Computed values

compound & space group & case & method & CQ(⁶⁹Ga) [MHz] & N↑ − N↓ in the atom's Voronoi cell [electrons] \\
\hline
wurtzite GaN & P63mc, No. 186 & Mg_Ga-Fe_Ga complex, charge 0, spin 2, about Cs symmetry, nucleus: Ga with 4 N at 1.94 to 1.99 Å, 3.18 Å from the atom with the most spin, mean of 2 alike & r2SCAN on HSE06 geometries & 13.5 & 0.007 \\